DFT results

DFT (r2SCAN) gives interstitial N (N<sub>i</sub>) diffusion in Ru (space group P6<sub>3</sub>/mmc, hexagonal) (highest saddle point along the three-dimensional migration path, N with 3 Ru in its first coordination shell) (remark: rough, from a coarse k-mesh) a V<sub>rel</sub> of 10.1 Å3. DFT (PBEsol) predicts that V<sub>Si</sub>–In<sub>Si</sub> in Si (at the global minimum of its migration energy profile) (remark: the same calculation in r2SCAN missed its lab check) has a relaxation volume of the defect with charge 0 of -13.9 Å3. hybrid DFT (HSE06) gives an Ag<sub>Hf</sub> center in monoclinic HfO<sub>2</sub> (space group P2<sub>1</sub>/c, monoclinic) (ground-state structure at each charge state q) (remark: not checked against measurements) an Ω<sub>rel</sub> for q = -1 with E<sub>F</sub> at the valence-band maximum of 3.6 Å3, a V<sub>rel</sub> (q = -1, E<sub>F</sub> = CBM) of 3.5 Å3, a change in formation energy per unit tensile biaxial strain in the (001) plane for charge state -1 with the Fermi level at the valence band maximum of -146 meV/% and a strain derivative of the defect formation energy under uniaxial tension along [100], charge state -1, Fermi level at the VBM of -28 meV/%. hybrid DFT (HSE06) gives O<sub>i</sub>–Al<sub>La</sub> in A-type La<sub>2</sub>O<sub>3</sub> (ground-state structure at each charge state q) (remark: the pair may not be bound; not checked against measurements) a relaxation volume of the defect with charge 0 of -2.7 Å3, a formation energy sensitivity to equibiaxial tensile strain in the (001) plane for the defect with charge 0, ∂E<sub>form</sub>/∂ε of 189 meV/%, a lowest slope of formation energy vs. tensile strain among defect orientations, uniaxial stress along [100], charge 0 of -47 meV/% and a maximum ∂E<sub>form</sub>/∂ε over orientations, uniaxial tension along [100] with lateral relaxation, charge state 0 of 72 meV/%. DFT (r2SCAN) gives interstitial Ag in diamond-cubic Ge (space group Fd-3m) (in the lowest form on its migration path) (remark: this method missed its lab check) an Ω<sub>rel</sub> for q = +1 with E<sub>F</sub> at the valence-band maximum of 19.2 Å3 and a V<sub>rel</sub> (q = +1, E<sub>F</sub> = CBM) of 26.7 Å3. RPBE gives Be on Al's site in L12 Al3Sc (space group Pm-3m) (remark: not checked against measurements) a V<sub>rel</sub> of -6.2 Å3, a minimum dE_f/dε over defect orientations for biaxial tensile strain in the (001) plane of 49 meV/%, a largest (most positive or least negative) strain derivative of the formation energy among defect orientations, (001) biaxial tension of 52 meV/% and a ∂E<sub>form</sub>/∂ε for [100] uniaxial loading with free lateral relaxation, tensile strain positive of 21 meV/%. DD-r2SCAN predicts that a Zn<sub>Ga</sub> center in beta-Ga<sub>2</sub>O<sub>3</sub> (space group C2/m, monoclinic) (ground-state structure at each charge state q) (remark: not checked against measurements) has a relaxation volume of the defect with charge 0 of 3.7 Å3. DD-r2SCAN predicts that Ti<sub>Al</sub>–C<sub>N</sub> in AlN (ground-state structure at each charge state q) (remark: not checked against measurements) has an Ω<sub>rel</sub> for q = +1 with E<sub>F</sub> at the valence-band maximum of 5.9 Å3, a V<sub>rel</sub> (q = +1, E<sub>F</sub> = CBM) of 12.9 Å3, a change in formation energy per unit tensile biaxial strain in the (001) plane for charge state +1 with the Fermi level at the valence band maximum of -120 meV/% and a strain derivative of the defect formation energy under uniaxial tension along [100], charge state +1, Fermi level at the VBM of -43 meV/%. DFT (r2SCAN) gives V<sub>Si</sub>–V<sub>O</sub> in zircon-type O<sub>4</sub>SiZr (ground-state structure at each charge state q) (remark: not checked against measurements) an Ω<sub>rel</sub> for q = -3 with E<sub>F</sub> at the valence-band maximum of 8.8 Å3 and a V<sub>rel</sub> (q = -3, E<sub>F</sub> = CBM) of -4.5 Å3. hybrid DFT (HSE06) predicts that a N<sub>O</sub> center in ordered Hf<sub>0.5</sub>Zr<sub>0.5</sub>O<sub>2</sub> (space group Pc, monoclinic) (ordered alloy, lowest-energy configuration for each charge state) (remark: not checked against measurements) has an Ω<sub>rel</sub> for q = -1 with E<sub>F</sub> at the valence-band maximum of 2.5 Å3, a V<sub>rel</sub> (q = -1, E<sub>F</sub> = CBM) of 0.8 Å3, a change in formation energy per unit tensile biaxial strain in the (001) plane for charge state -1 with the Fermi level at the valence band maximum of -28 meV/% and a strain derivative of the defect formation energy under uniaxial tension along [100], charge state -1, Fermi level at the VBM of 19 meV/%. DFT (PBEsol) predicts that a He<sub>i</sub> center in MnP-type NiSi (at the global minimum of its migration energy profile) (remark: not checked against measurements) has a V<sub>rel</sub> of 6.7 Å3. hybrid DFT (HSE06) gives F<sub>i</sub>–Al<sub>Ga</sub> in GaN (ground-state structure at each charge state q) (remark: not checked against measurements) an Ω<sub>rel</sub> for q = -1 with E<sub>F</sub> at the valence-band maximum of 6.1 Å3, a V<sub>rel</sub> (q = -1, E<sub>F</sub> = CBM) of 0.0 Å3, a change in formation energy per unit tensile biaxial strain in the (001) plane for charge state -1 with the Fermi level at the valence band maximum of -84 meV/%, a strain sensitivity of the defect formation energy under [100] uniaxial tensile stress, signed minimum over orientations (q = -1, Fermi level at VBM) of -39 meV/% and an upper limit over orientations of the formation energy vs. tensile strain slope, uniaxial stress along [100], charge -1, Fermi energy at the valence band edge of -23 meV/%.